Simulation summary

an individual Zr adatom at the Hf(0001) B-step with triangular microfacets was studied in transition-state theory on PBEsol (remark: the same calculation in r2SCAN+rVV10 missed its lab check on barriers; the saddle is unconfirmed; only a scale, as the barrier is under 3 kT), where its hopping rate per path along the step edge, at its foot, at 250 °C equals 9.8e+10 s⁻¹ and its hopping rate per path along the step edge, at its foot, at 400 °C equals 1.9e+11 s⁻¹. Within transition-state theory on RPBE with r²SCAN+rVV10's prefactor, a single Mg adatom at an A step (with a square microfacet) of Ag(111) (remark: the same calculation in r2SCAN+rVV10 missed its lab check on barriers) is found to have a hopping rate per path along the step edge, at its foot, at 25 °C of 6.9e+08 s⁻¹, a hopping rate per path along the step edge, at its foot, at 100 °C of 4e+09 s⁻¹, a hopping rate per path along the step edge, at its foot, at 250 °C of 2.9e+10 s⁻¹ and a hopping rate per path along the step edge, at its foot, at 400 °C of 8.9e+10 s⁻¹.